First-principles data

PBEsol gives neutral antisite W on the Na sublattice (W_Na) (site 2 of 3) in Na3LiWO5 (#2) (40-atom supercell) (remark: doubtful: differences from other cells or methods may come from unequal k-meshes, smearings or other settings) a largest on-site spin moment of 0.519 μ_B.
Hartree-Fock gives CdRhF6 (#148) a largest on-site spin moment of 0.983 μ_B.
HSE06 predicts that rutile VO2 (P42/mnm) has a largest on-site spin moment of 1.021 μ_B.
EV93 gives Gd3CoAlS7 (#173) a largest on-site spin moment of 6.759 μ_B.
TASK predicts that NaCeSe2 (#166) has a largest on-site spin moment of 1.013 μ_B.
HSE06 gives the (11-20) surface of Li2NbVSe4 (P-6m2) (3.4 Å film) a largest on-site spin moment of 2.006 μ_B.
AM05 predicts that a neutral Cd monovacancy (V_Cd) (site 2 of 4) in ordered CdS0.75Te0.25 (#6) (32-atom supercell) has a largest on-site spin moment of 0.000 μ_B.
r²SCAN+rVV10 gives the (11-20) surface of CsCrTe2 (R-3m) (8.3 Å film) a largest on-site spin moment of 3.490 μ_B.
PBEsol predicts that a (10-10) film of RbVBr3 (about 13 Å thick) has a largest on-site spin moment of 2.591 μ_B.
r2SCAN predicts that a nanosheet of U4O8BrCl3 has a largest on-site spin moment of 0.853 μ_B and an E_mix (reference: UO2Br and UO2Cl sheets of the same type) of -1.081 meV per atom.
rMS-RPBEl predicts that Fr2VBr6 (#225) has a largest on-site spin moment of 1.208 μ_B.
PBEsol predicts that the (010) surface plane of Sr2FeNbO6 (#14) (8.3 Å thin film) (remark: not the ground state) has a largest on-site spin moment of 3.695 μ_B.
LDA gives Ta2VO6 (C2/m) a largest on-site spin moment of 2.544 μ_B.
r2SCAN gives N substituting for O in Sr2FeTaO6 (Fm-3m) (1 in 24) (remark: not the ground state) a largest on-site spin moment of 4.065 μ_B.
HSE06 predicts that a (010)-oriented film of RbCo3O6 (≈13-Å-thick layer with the outermost Co substituted by Rh, indices in the ordered crystal's lattice basis) has a largest on-site spin moment of 1.069 μ_B.
HSEsol gives a neutral La monovacancy (V_La) in a sheet of LaHI2 (64-atom supercell) (remark: doubtful: differences from other cells or methods may come from unequal k-meshes, smearings or other settings) a largest on-site spin moment of 0.274 μ_B.